[r²SCAN] ScRhSb (F-43m): superconducting temperature at other mu star (0.10) = 1.7 K, superconducting temperature at other mu star (0.16) = 0.45 K
[r2SCAN with spin–orbit coupling] trigonal Mo1 Se2 Te6 W3 (P3m1, #156) (remark: The undoped crystal's own electrons and holes change the coefficient by 10 μV/K or more up to 10¹⁹ per cm³ at 300 K, up to 10¹⁹ at 600 K and up to 10²⁰ at 900 K, and the second set's often at heavier doping and lower temperature too. Those values, of which some even have their sign reversed, hang on the gap, and on giving electrons and holes the same relaxation time. r2SCAN usually makes a gap too narrow. HSE06 gives these bands a gap of 0.30 eV): undoped Seebeck coefficient (a, 300 K) = -40 μV/K, undoped Seebeck coefficient (a, 600 K) = -44 μV/K, undoped Seebeck coefficient (a, 900 K) = -50 μV/K